Simulation summary

| crystal | space group | case | method | result |
|---|---|---|---|---|
| BiTiScLaO6 | Pm | P = 6 GPa | GGA-PBEsol | V/N 13.4 Å³ per atom |
| B2NAs | P-6m2 | constrained to the B2NP lattice | r2SCAN+rVV10 | average nearest-neighbor distance ⟨dNN⟩ 1.679 Å; ⟨dNN⟩ (As site, 3-fold coordination) 1.679 Å |